Computed values

| formula | system | method | remark | result |
|---|---|---|---|---|
| wurtzite-type Al0.67Sc0.33N(0001) capacitor with Si-terminated CoSi2(111) electrodes at zero bias | 8 cation planes thick, ordered alloy with zigzag chains of the rarer cation, fluorite-type CoSi2 strained to fit the film, abrupt single-domain model, at the interface that the polarization points away from | r2SCAN+rVV10 | not checked against measurements; an electrode reconstructed | number of contacts per unit area between film Al and electrode Si atoms 3.6 per nm²; smallest interatomic separation between film-side Al and electrode-side Si 2.55 Å; mean contact distance d(Al_film–Si_electrode) 2.68 Å; number of contacts per unit area between film Sc and electrode Co atoms 4.8 per nm²; smallest interatomic separation between film-side Sc and electrode-side Co 2.73 Å; mean contact distance d(Sc_film–Co_electrode) 3.00 Å |
| wurtzite-type Al0.75Sc0.25N(0001) capacitor with Si-terminated CoSi2(111) electrodes at zero bias | 8 cation planes thick, ordered alloy with zigzag chains of the rarer cation, fluorite-type CoSi2 strained to fit the film, abrupt single-domain model, at the interface that the polarization points away from | r2SCAN+rVV10 | not checked against measurements; an electrode reconstructed | number of contacts per unit area between film Al and electrode Si atoms 5.6 per nm²; smallest interatomic separation between film-side Al and electrode-side Si 2.71 Å; mean contact distance d(Al_film–Si_electrode) 2.73 Å; number of contacts per unit area between film Sc and electrode Si atoms 2.8 per nm²; smallest interatomic separation between film-side Sc and electrode-side Si 2.72 Å; mean contact distance d(Sc_film–Si_electrode) 2.72 Å |